First-principles data

Calculations on HgMg2S2Se in Cm with r2SCAN meta-GGA yield a hole conductivity effective mass (directional harmonic mean) of 0.358 m_0, a G_H of 17.28 GPa, a Hill Young's modulus E_H of 46.96 GPa, a ν_VRH of 0.359, a polycrystalline P-wave velocity of 4.238 km s⁻¹ and a polycrystalline transverse sound velocity of 1.988 km s⁻¹.
With MS0, we obtain for Hf2PdSi2 (100) in #71 (slab thickness = 7.6 Å) a workfunction of 3.97 eV.
Calculations on pyrite-type N2Pt with TASK yield an electron effective mass of 0.51 m_0.
Calculations on a neutral Mg-on-Ga antisite (8-fold site) in MgRu4FeGa2 in P4/mmm (32-atom cell) with r2SCAN meta-GGA (remark: not the ground state) yield a D(E) averaged from about 0.4 eV below to about 0.4 eV above E_F of 0.791 states/eV per atom, a spin polarization near the Fermi level of 18.64 %, a total spin magnetic moment of the cell of 8.196 μ_B and a maximum local spin moment of 2.686 μ_B.